Calculated properties

compound & case & functional & remark & binding energy to a neighboring Pd vacancy (positive = attractive) [eV] & migration barrier into a neighboring Pd vacancy [eV] \\
\hline
substitutional platinum on an palladium site in a-Pd80Si20 & mean over sites & r2SCAN & not checked against measurements; a learned potential made the glass; sites were chosen for an easy hop of the host's atom & -0.04 & 0.36 \\